Simulation summary

compound, case, functional, remark, principal ¹¹B hyperfine value (smallest in size) [MHz], principal ¹¹B hyperfine value (middle in size) [MHz], principal ¹¹B hyperfine value (largest in size) [MHz], core-polarization part of the isotropic ¹¹B hyperfine coupling [MHz]
c-boron nitride, "Cr(B), charge +1, spin 1, about Td symmetry, nucleus: B with 4 N at 1.56 to 1.57 Å, 3.62 Å from the atom with the most spin, mean of 6 alike", HSE06, in a test radical the isotropic part was over 25% off the all-electron value, -0.40, -0.41, 1.35, 0.00